Simulation summary

Crystal	Symmetry	System	Method	Remark	Result
amorphous Al2O3 with 7.2 F per nm²	-	reaction Al(OCH3)2* + F* + CH3OH(g) → Al(OCH3)3* + HF(g) at a top Al atom (originally bonded to 2 O and 2 F), 1.11 nm² cell	RPBE//r2SCAN+rVV10	not checked against measurements; a state may be metastable; one patch of a glass that a learned potential made; the surface is metastable, as it has a lower form	reaction energy for uptake of the ligand 1.16 eV
monoclinic ZrO2	P21/c	interstitial O, charge -1, spin 1/2, about C1 symmetry, nucleus: Zr with 7 O at 2.06 to 2.29 Å, 3.19 Å from the atom with the most spin	hybrid DFT (HSE06)	this charge is never the stable one; the isotropic part lacks core polarization	axial hyperfine parameter b of ⁹¹Zr (defined by A∥ = a + 2b) 0.23 MHz
amorphous InGaZnO4 generated with a cooling rate of 270 K/ps	-	O atom (bonded to 1 In and 2 Ga at 1.80 to 2.38 Å), quenched, defect-free, sample ID 1	DFT (r2SCAN)	such values missed their lab check; a learned potential made the glass	¹⁷O C_Q 4.63 MHz; asymmetry parameter η of the electric field gradient tensor 0.59
Ge(100)-(2×1) with coadsorbed OH and H (one pair per dimer, all OH along one edge of the dimer row)	-	band of the rock of CH2 bonded to C and N (mixed with the rock of CH3 bonded to C; the lower in wavenumber of 2 such; 2 modes per cell) at the reacting site after the step O-H* + Hf(NEtMe)4 → O-Hf(NEtMe)3* + HNEtMe, 1.3 nm² surface cell	DFT (PBEsol)	not checked against measurements; the product may have lower forms; rough, from few k-points	in-plane infrared intensity Ix + Iy per cell 0.8 km/mol
monoclinic ZrHfO4	Pc, No. 7	Ga at the Hf position, polar orthorhombic phase, Hf and Zr in alternate (001) planes, charge -2, spin 1/2, about C1 symmetry, nucleus: O with 2 Zr at 2.11 to 2.17 Å, 1 Hf at 2.18 Å and 1 Ga at 2.28 Å, 2.28 Å from the atom with the most spin	hybrid DFT (HSE06)	this charge is never the stable one	¹⁷O principal hyperfine coupling constant (smallest in magnitude) -78.4 MHz; ¹⁷O A-tensor eigenvalue of intermediate magnitude -78.5 MHz; largest-magnitude principal value of the ¹⁷O hyperfine tensor -95.5 MHz; core-polarization contribution to the ¹⁷O isotropic hyperfine coupling constant 3.26 MHz
trigonal Al3Pd2	P-3m1, No. 164	interstitial Pd	PBEsol + defect scattering theory	not checked against measurements	orientationally averaged specific residual resistivity (dilute limit) 6.72 μΩ cm per at.%
gas-phase silylation Ti(N(CH3)2)2Cl2 + SiH4 → Ti(N(CH3)2)2(SiH3)Cl + HCl	-	-	PBE0-D3(BJ)//ωB97X-D3(BJ)	not checked against measurements	activation enthalpy at 298 K relative to the separated reactants on the singlet surface 170.0 kJ/mol
SiCl3I adsorbed on Si-terminated C54-TiSi2(111)	-	-	rev-vdW-DF2	this method missed its lab check	adsorption energy, with more negative values meaning stronger binding -0.46 eV; E_f (vs. HCl(g), SiH4(g), HI(g), H2(g)) -3.46 eV
gas-phase dissociation InMeCl → InMe + Cl	-	-	r2SCAN-D4//ωB97X-D3(BJ)	not checked against measurements	BDE(0 K) 2.99 eV
amorphous HfO2 with 6.7 OH per nm²	-	reaction O-H* + ZrCp(NMe2)3 → O-Zr(C5H5)(NMe2)2* + HNMe2 (first ligand exchange), 1.19 nm² cell	ωB97M-V//r2SCAN+rVV10	r2SCAN+rVV10 missed its lab check on barriers; a barrierless path may exist; one patch of a glass that a learned potential made; other bonds change too	energy barrier of the reverse surface reaction, from adsorbed products 0.77 eV; maximum uphill energy along the full pathway through desorption, from any state to any later one 0.69 eV
amorphous SiO2 with 4.1 OH/nm²	-	band of the O-H stretch of hydrogen-bonded OH bonded to Si (the highest in wavenumber of 3 such; one mode per cell) at the reacting site before the step O-H* + HfCl4 → O-HfCl3* + HCl, 1.5 nm² surface cell	DFT (PBEsol)	one small patch, and a learned potential made the glass	average length of the stretching bonds 0.984 angstrom
Mo (110), bare	-	reaction Mo(PhEt)2 → Mo(PhEt)* + PhEt* (Mo(PhEt)2 = bis(ethylbenzene)molybdenum) at a full inhibitor layer of butylphosphonic acid (bound by BuPO3H2 → PC4H10O3* + ½ H2; 5.9 per nm²), surface cell area 1.54 nm², p = 10 Pa	transition-state theory on optB88-vdW//r2SCAN+rVV10	not checked against measurements; a structure isn't fully relaxed; a surface atom is drawn up, over an unknown barrier; from a constrained structure, not a true saddle; its electronic state is in doubt; the final products' energy is unknown; with estimated vibrations	log10 of the net rate per site in s⁻¹ at 150 °C, ignoring competing reactions -96.7; log10 of the net rate per site in s⁻¹ at 250 °C, ignoring competing reactions -78.4; log10 of the net rate per site in s⁻¹ at 350 °C, ignoring competing reactions -66.0
HF attack on Si(OH)3-OH in water with cleavage of the Si-O bond	-	no further explicit waters, etchant at 1 mol/L, associative path	DLPNO-CCSD(T)/CBS//B3LYP-D4 plus ωB97M-V/SMD solvation	this method missed its lab check; the change with temperature is unreliable	log10 of the reaction rate per bond in 1/s from the Eyring equation at 80 °C with 1 M etchant -3.7
perovskite CaTiO3 with 2 substitutional Sc_Ti and 1 V_O in 8 formula units	-	lowest in energy of the arrangements tried, cell shape and volume relaxed, space group P1	r2SCAN+rVV10	not checked against measurements	Sc effective coordination number 5.8; maximum Sc displacement from the ideal position 0.20 angstrom; average Ti bond length 1.924 angstrom; shortest bond distance involving titanium 1.853 angstrom; Ti effective coordination number 5.4; maximum Ti displacement from the ideal position 0.25 angstrom
amorphous In-Zn mixed oxide with a molar In-to-Zn ratio of 1:2	-	metal atom (of those within 4 Å) whose 1s level changes most at an O vacancy (charge +2)	LAK on r2SCAN geometries	such values missed their lab check; a learned potential made the glass; some sites include a lasting rearrangement of the glass	zinc-67 quadrupolar coupling magnitude C_Q averaged across 4 sites where the atom is zinc 54.0 MHz; smallest absolute ⁶⁷Zn quadrupole coupling constant C_Q among 4 sites occupied by Zn 48.9 MHz; ⁶⁷Zn C_Q magnitude (max of 4 Zn sites) 56.4 MHz; site-to-site variation in the absolute ⁶⁷Zn quadrupole coupling constant C_Q (1σ, 4 zinc sites) 3.5 MHz
amorphous Si2N2O with surface concentrations [NH2] = 1.7 nm⁻², [OH] = 3.4 nm⁻² and [NH] = 3.4 nm⁻²	-	etch step (*NH)2(*O)SiF + HF(g) + H2O(g) → (*NH)2SiF2 + *OH + H2O(g) (HF breaking the Si-O back bond, with H2O as the proton's relay), Si–F = 1.59 Å, Si–O = 1.64 Å and Si–N = 1.69/1.71 Å at the reacting Si before scission of its 1.64 Å bond, 1.18 nm² supercell	HSE06-D3(BJ)//r2SCAN+rVV10	one patch of a glass that a learned potential made; one site of one small amorphous model; the surface is metastable, as it has a lower form	computed energy gap Eg of the thin slab with its surface states prior to the reaction 5.19 eV; vacuum-aligned HOMO level of the starting slab -6.20 eV; slab LUMO energy vs. vacuum before the reaction step -1.01 eV; computed electronic band gap of the thin slab in the transition structure, with surface states included 4.94 eV